Compound  Symmetry  Case  Functional  Result
triclinic ordered AgZnAl0.5Ga0.5Se3  P1  under uniaxial strain of -4.5% in the [010] direction  GGA-PBEsol  E_strain 9.171 meV/atom; uniaxial stress (tension positive) -2.605 GPa
CsRb2CdF5  Immm  -2.25% biaxial strain in the (100) plane, other dimensions held  GGA-PBEsol  E_strain 7.245 meV/atom; half-trace of the in-plane stress tensor (compression negative) -2.242 GPa